DFT results

| crystal | symmetry | system | method | result | expt. |
|---|---|---|---|---|---|
| Ba3Sb2O8 | R-3m, no. 166 | -2.4% biaxial strain in the (0001) plane | HSE06 | lattice constant a 5.960 Å; lattice constant c 21.63 Å; density 5.864 g/cm³; mean distance to the nearest neighbour 2.041 Å; shortest distance from Sb to its first shell of neighbours 1.863 Å; longest distance from Sb to its first shell of neighbours 1.867 Å | - |
| Co2Ni3Ag | P4/mmm | +0.75% biaxial strain in the (001) plane | r²SCAN | lattice constant a 2.591 Å; lattice constant c 10.57 Å; density 9.406 g/cm³; mean distance to the nearest neighbour 2.454 Å; shortest distance from Ni to its first shell of neighbours 2.413 Å; longest distance from Ni to its first shell of neighbours 2.743 Å | - |
| ZrPt2S2Te4 | P3m1, no. 156 | +1.5% biaxial strain in the (0001) plane | r2SCAN+rVV10 | lattice constant a 3.900 Å; lattice constant c 16.71 Å; density 7.964 g/cm³; mean distance to the nearest neighbour 2.680 Å; shortest distance from Zr to its first shell of neighbours 2.889 Å; longest distance from Zr to its first shell of neighbours 2.892 Å | - |
| RbK2LaBr6 | R3, no. 146 | +0.5% biaxial strain in the (0001) plane | r²SCAN | lattice constant a 8.258 Å; lattice constant c 21.27 Å; density 3.100 g/cm³; mean distance to the nearest neighbour 3.066 Å; shortest distance from Rb to its first shell of neighbours 3.364 Å; longest distance from Rb to its first shell of neighbours 3.503 Å | - |
| InAl3P2SbAs | Amm2, no. 38 | at 4.5 GPa | r²SCAN | lattice constant a 4.005 Å; lattice constant b 8.100 Å; lattice constant c 11.37 Å; density 4.092 g/cm³; mean distance to the nearest neighbour 2.423 Å; shortest distance from In to its first shell of neighbours 2.491 Å | - |
| Cs4TlBr5 | I4, no. 79 | -0.5% biaxial strain in the (001) plane | r²SCAN | lattice constant a 11.28 Å; lattice constant c 7.264 Å; density 4.077 g/cm³; mean distance to the nearest neighbour 3.421 Å; shortest distance from Cs to its first shell of neighbours 3.567 Å; longest distance from Cs to its first shell of neighbours 3.698 Å | - |
| ordered Sn0.25Si0.75 | R3m, no. 160 | -1.6% biaxial strain in the (0001) plane | r²SCAN | lattice constant a 3.979 Å; lattice constant c 20.04 Å; density 3.680 g/cm³; mean distance to the nearest neighbour 2.401 Å; shortest distance from Si to its first shell of neighbours 2.341 Å; longest distance from Si to its first shell of neighbours 2.598 Å | - |
| NiAuAgIn2 | P3m1, no. 156 | - | r²SCAN | lattice constant a 4.453 Å; lattice constant c 5.532 Å; density 10.37 g/cm³; mean distance to the nearest neighbour 2.684 Å | - |
| HfSe2 | Pbca, no. 61 | - | r²SCAN | lattice constant a 6.465 Å; lattice constant b 12.57 Å; lattice constant c 6.708 Å; density 8.197 g/cm³; mean distance to the nearest neighbour 2.654 Å | HfSe2 (P-3m1): density = 7.46 g/cm³ |
| InSb2Te | P-1, no. 2 | -0.5% biaxial strain in the (010) plane | PBEsol | lattice constant a 4.268 Å; lattice constant b 6.894 Å; lattice constant c 8.960 Å; density 6.914 g/cm³; mean distance to the nearest neighbour 2.929 Å; shortest distance from Sb to its first shell of neighbours 2.911 Å | - |
| Mg2CdZn2Se5 | R3m, no. 160 | +0.5% biaxial strain in the (0001) plane | r²SCAN | lattice constant a 4.165 Å; lattice constant c 50.87 Å; density 4.476 g/cm³; mean distance to the nearest neighbour 2.518 Å; shortest distance from Se to its first shell of neighbours 2.450 Å; longest distance from Se to its first shell of neighbours 2.644 Å | - |
| Al2BP2As | I-4m2 | -1.6% biaxial strain in the (001) plane | r²SCAN | lattice constant a 3.596 Å; lattice constant c 16.42 Å; density 3.154 g/cm³; mean distance to the nearest neighbour 2.220 Å; shortest distance from Al to its first shell of neighbours 2.327 Å; longest distance from Al to its first shell of neighbours 2.371 Å | - |
| Y2S3 | P-3m1 | - | r2SCAN+D3(BJ) | lattice constant a 4.017 Å; lattice constant c 8.985 Å; density 3.624 g/cm³; mean distance to the nearest neighbour 2.675 Å; mean distance from Y to its 6 nearest neighbours 2.768 Å | Y2S3 (δ, P21/m): density = 3.87 g/cm³ |
| Mg4TaNbN6 | Cm, no. 8 | at 7.5 GPa | r²SCAN | lattice constant a 6.325 Å; lattice constant b 10.38 Å; lattice constant c 4.279 Å; density 5.379 g/cm³; mean distance to the nearest neighbour 1.985 Å; shortest distance from Nb to its first shell of neighbours 1.901 Å | - |
| LaScNb2O8 | I-4 | - | HSE06 | lattice constant a 5.203 Å; lattice constant c 11.04 Å; density 5.529 g/cm³; mean distance to the nearest neighbour 1.943 Å | - |
| HfFe5 | F-43m, no. 216 | at 7.5 GPa | r²SCAN | lattice constant a 6.747 Å; density 9.897 g/cm³; mean distance to the nearest neighbour 2.517 Å; shortest distance from Hf to its first shell of neighbours 2.798 Å; longest distance from Hf to its first shell of neighbours 2.922 Å; change in volume -3.921 % | - |